| compound | functional | remark | kex,down per path (T = 25 °C) [s⁻¹] | kex,down per path (T = 100 °C) [s⁻¹] | kex,down per path (T = 250 °C) [s⁻¹] | kex,down per path (T = 400 °C) [s⁻¹] |
|---|---|---|---|---|---|---|
| homoepitaxial Cu adatom at a close-packed step of Cu(100), Ti solute atoms sitting in every other site of the step edge | transition-state theory on r²SCAN+rVV10 with PBEsol's prefactor | this method missed its lab check on barriers; the added element's arrangement is assumed; the prefactor is assumed, and may be tenfold off | 5.1e+07 | 4.8e+08 | 6.3e+09 | 2.6e+10 |
| single Rh adatom at an Ta-substituted A-type step of Rh(111), with every second edge atom replaced by Ta | transition-state theory on RPBE with PBEsol's prefactor | the same calculation in r2SCAN+rVV10 missed its lab check on barriers; the added element's arrangement is assumed; the prefactor is assumed, and may be tenfold off | 600 | 50000 | 7.8e+06 | 1.3e+08 |